Calculated properties

| Crystal | Space group | Case | Theory | Remark | Result |
|---|---|---|---|---|---|
| Ti diffusing along the (11-22)[1-100] STGB of hcp Ru | - | - | r2SCAN | this method missed its lab check | activation energy Q for diffusion parallel to [1-100], incl. any defect formation 4.12 eV; activation energy Q for diffusion parallel to [11-2-3], incl. any defect formation 3.56 eV; activation energy difference relative to bulk diffusion, along the easiest direction -1.50 eV; Q_gb − Q_v + E_seg (minimum over directions, E_seg < 0 for segregation) -1.78 eV |
| regular Si-Si bond with added H and F near the interface of SiO2 on Si(001) (model 3) | - | 1.6 Å into the Si from interface 1 | HISS | one site in one model; shallow levels aren't counted; its depth differs with its charge | equilibrium charge state for any Fermi level position in the Si gap 0.00 e |
| vacuum-separated Hf0.5Zr0.5O2 (101) slab containing 6 cation planes and constructed from the tetragonal structure (space group P42/nmc) | - | indexed on a 3.6 × 3.6 × 5.2 Å cell, Hf and Zr in alternate planes, bare, doped with 2 Sc for Hf and 1 O vacancy per 45 Å² cell, dopants in the outermost cation layer | LDA on r2SCAN+rVV10 geometries | not checked against measurements; the doped film is only metastable | Sc dopant solution energy vs. bixbyite Sc2O3 taken in and monoclinic HfO2 expelled -0.051 eV per Sc; doping-induced change in the vacuum level difference (dopant-side surface minus opposite surface) -0.24 eV |
| HCOOH* → HCO* + OH* on CO/Ir(211) (CO precoverage = 9.1 nm⁻²) | - | 1.09 nm² cell | r2SCAN+rVV10//rev-vdW-DF2 | the same calculation in rev-vdW-DF2 missed its lab check on clean surfaces' barriers | activation energy from the adsorbed reactant 1.28 eV; reverse activation energy relative to the separately adsorbed products 0.77 eV; TS energy vs. gas-phase reactant 0.39 eV; transition-state destabilization relative to the clean surface, both energies referenced to the gas (positive = less stable) 1.28 eV |
| diamond cubic Si | - | N_{Si}-S_{Si} complex, charge 0, spin 1/2, about C3v symmetry, nucleus: Si with 1 S at 2.31 Å and 3 Si at 2.33 to 2.35 Å, with the most spin, mean of 3 alike | r2SCAN on HSE06 geometries | the cell is far too small for this state; sensitive to the k-mesh; the isotropic part lacks core polarization | Si-29 contact hyperfine constant -21.2 MHz; anisotropic part b of the silicon-29 hyperfine interaction (where A∥ = a + 2b) -6.11 MHz |
| aqueous-phase rupture of the In–O linkage in In(OH)2(H2O)-OIn(OH)2(H2O), a cluster mimicking In2O3, by HF2⁻ in the presence of NH4⁺ | - | 3 further explicit waters, etchant at 1 mol/L, its parts already together, a path on which the metal first binds the new group | r2SCAN-D4/SMD//B3LYP-D4 | this method missed its lab check; includes the metal's uptake of water; the metal may hold too few waters; forms with a further bridge, which can be much lower, were left out | G_rel of the product complex (25 °C, reference: infinitely separated reactants) -72.9 kJ mol⁻¹ |
| amorphous phase of In-Ga-Zn-O with 1:3:6 cation stoichiometry | - | O atom (bonded to 1 In and 2 Zn; 3.82 Å from the defect) at an O vacancy (charge 0; the missing O was bonded to 4 Zn; nearest metals Zn at 1.6 Å, Zn at 1.8 Å, Zn at 1.8 Å, Zn at 2.9 Å and Zn at 3.1 Å) | r2SCAN | such values missed their lab check; a learned potential made the glass | ¹⁷O QCC (C_Q) 5.17 MHz; quadrupolar asymmetry parameter η_Q 0.16 |
| SiHMe3 adsorbed on aminated monoclinic HfO2(001), with 3.8 bridging NH2 and 3.8 bridging OH per nm² | - | coverage 0.95 per nm², intact | HSE06-D3//r2SCAN+rVV10 | not checked against measurements; the surface is metastable, as it has a lower form | adsorption energy (negative if bound) -0.72 eV |
| amorphous phase of In-Ga-Zn-O with 5:1:6 cation stoichiometry | - | In atom (bonded to 5 O at 2.06 to 2.19 Å), defect-free, quenched sample 5 | r2SCAN | such values missed their lab check, which had only other elements; a learned potential made the glass | quadrupole coupling constant C_Q of ¹¹⁵In 284 MHz; quadrupolar asymmetry parameter η_Q 0.42 |
| Ge | Fd-3m | ordered alloy formed by replacing 1 out of every 16 Ge atoms with Ga, neutral Ge15Ga cell of symmetry F-43m, in shear on (111) along [11-2], other stresses relaxed | r2SCAN | - | stored elastic energy under 1.4% shear deformation 0.5 meV per atom; stored elastic energy under 3.5% shear deformation 3.1 meV per atom; stored elastic energy under 7% shear deformation 12.2 meV per atom; stored elastic energy under 10.5% shear deformation 27.0 meV per atom; stored elastic energy under 14% shear deformation 47.1 meV per atom; stored elastic energy under 17.5% shear deformation 71.9 meV per atom |
| nickel silicide Ni3Si | Pm-3m | K diffusion via vacancies, on Ni's site, paired with a vacancy of Ni | r2SCAN | not checked against measurements; activation energies built on it missed their lab check | 3D migration barrier 2.52 eV; highest transition-state energy among the impurity hops, referenced to the ground-state impurity–vacancy complex 2.52 eV |
| hydrogen interstitial (H_i) in amorphous In-Ti oxide with In:Ti = 5:1 | - | - | HSE06 (relaxed in HSE06) | a learned potential made the glass; not checked against measurements; the RPA puts such levels lower in energy; single trapped electrons weren't searched, and may be lower in hybrids | σ[ε(+1/-1)] across samples (lowest-energy site for each q, only the hydride for q = -1) 0.12 eV; standard deviation over samples of the +1/-1 occupancy level, each charge at its most stable site 0.05 eV |
| niobium-doped c-SrTiO3 (Pm-3m) (Nb on 6.25% of Ti sites, 1.0×10²¹ Nb atoms per cm³) | - | periodic array of neutral dopants, at the undoped r2SCAN lattice, no spin-orbit coupling | TASK on r2SCAN geometries | not checked against measurements; forms that distort the whole host were lower | dopant scattering strength for electrons 0.09 eV from the band edge at scattering vector 0.80 Å⁻¹, as rms matrix element times cell volume 23 eV Å³ |
| CCHCHCC_ads on rhodium (100) | - | - | rev-vdW-DF2 | this method missed its lab check | formation energy with CH4(g) and H2(g) as reference states 5.21 eV |
| hydroxylated (101) surface of α-cristobalite SiO2 with 4.9 single silanol groups nm⁻² | - | etch step (*NH)3SiF + HF(g) + NH3(g) → (*NH)2SiF2 + *NH2 + NH3(g) (HF breaking the Si-N back bond, with NH3 as the proton's relay; NH in place of three of the site's O neighbours), 1.63 nm² cell | r2SCAN+rVV10 | not checked against measurements; a proton is already shared or passed in the adsorbed state | pre-reaction coadsorption energy of both molecules, negative when bound -1.61 eV |
| amorphous InGaO_x (In/Ga = 1/5) | - | Ga atom (bonded to 5 O; 2.47 Å from the defect) at interstitial H (charge -1; as a hydroxyl; nearest metals Ga at 2.5 Å, In at 2.7 Å, Ga at 2.7 Å, Ga at 2.9 Å and Ga at 2.9 Å) | LAK on r2SCAN geometries | such values missed their lab check; a learned potential made the glass; metals trap two of the electrons, and in HSE06 such forms are almost never as stable as charge +1 | ⁷¹Ga QCC (C_Q) 6.5 MHz |